First-principles data

Formula & Space group & Case & Functional & Result \\
\hline
Cu$_{12}$Ni$_2$SiTe$_{12}$ & P1 & - & DFT-PBEsol & energy of formation 0.01 eV/atom \\
LiBeSb & F-43m & interstitial H & r²SCAN+rVV10 & binding energy of one added H atom -1.24 eV; volume that one added H atom takes up 11.9 Å³; change of the cell's net moment with one H atom added 0.60 μB \\